Calculated properties

ZrS₂, atomically thin sheet by r2SCAN meta-GGA => VBM depth below vacuum 6.81 eV